DFT results

clean (100) surface of copper, reaction Hf(NEtMe)4 → C12H31HfN4* + H* (by C-H scission; Hf(NEtMe)4 = tetrakis(ethylmethylamido)hafnium), 1.01 nm² cell by r²SCAN+rVV10 (remark: crowded by its periodic images) => ΔE_ZPE of the transition state with respect to the isolated reactants -0.16 eV
amorphous SiO2 with 4.1 OH per nm², reaction O-H* + Mn(EtCp)2 → O-Mn(EtCp)* + EtCpH (Mn(EtCp)2 = bis(ethylcyclopentadienyl)manganese), 1.45 nm² cell by r²SCAN+rVV10 (remark: one patch of a glass that a learned potential made; the slab has a lower form) => ΔE_ZPE of the transition state with respect to the isolated reactants -0.10 eV
disordered RuO2 layer on Ru(0001), with 3.8 OH per nm² (a model of ruthenium's native oxide), carrying the product of WF6 → WF5* + F* (with further changes of bonds), reaction WF5* + H2 → WHF4* + HF, 1.57 nm² cell by r²SCAN+rVV10 (remark: one patch of a glass that a learned potential made; the precursor's own reaction is doubtful) => ΔE_ZPE of the transition state with respect to the isolated reactants 0.14 eV
Si(100)-(2×1), with one H on each dimer atom, carrying the product of Si-H* + MoCp2H2 → Si-MoH2(C5H5)* + CpH, reaction MoH2(C5H5)* + H2 → MoH3* + CpH, 1.18 nm² cell by r²SCAN+rVV10 (remark: the precursor's own reaction is doubtful; the saddle covers only part of the step) => ΔE_ZPE of the transition state with respect to the isolated reactants 0.17 eV
bare C54 TiSi2(001) surface, reaction Si(nPr)(OMe)3 → C6H15O3Si* + H* (by C-H scission; Si(nPr)(OMe)3 = trimethoxy(propyl)silane), 1.57 nm² cell by r²SCAN+rVV10 (remark: the slab has a lower form) => ΔE_ZPE of the transition state with respect to the isolated reactants -0.22 eV
amorphous MoO3 slab with a surface OH density of 4.1 per nm², modeling the native oxide on molybdenum, reaction C2H5O* + H2 → EtOH + H* at a full inhibitor layer of ethanol (bound by EtOH + OH* → C2H5O* + H2O; 3.4 per nm²), 1.46 nm² cell by r²SCAN+rVV10 (remark: one patch of a glass that a learned potential made) => ΔE_ZPE of the transition state with respect to the isolated reactants 0.14 eV
hydroxylated m-ZrO2(-111) surface (bridging OH density 4.5 nm⁻²) with the adsorbed O-MoOF3* formed by O-H* + MoOF4 → O-MoOF3* + HF, reaction MoOF3* + H2 → MoHOF2* + HF, 1.33 nm² cell by r²SCAN+rVV10 (remark: the saddle may be that of another motion) => ΔE_ZPE of the transition state with respect to the isolated reactants 0.18 eV
a-HfO2 with an OH site density of 6.7 sites/nm², reaction C11H19O2* + H2O → Hthd + OH* at a full inhibitor layer of 2,2,6,6-tetramethyl-3,5-heptanedione (enol) (bound by Hthd + OH* → C11H19O2* + H2O; 1.7 per nm²), 1.19 nm² cell by r²SCAN+rVV10 (remark: crowded by its periodic images; one patch of a glass that a learned potential made) => ΔE_ZPE of the transition state with respect to the isolated reactants 0.11 eV